Sn2Zr3Se8 (C2/m)
functional: HSE06
calculated band gap: 1.1 eV

Cu2Au2InSb (Imm2)
functional: r2SCAN
formation energy: 0.0 eV per atom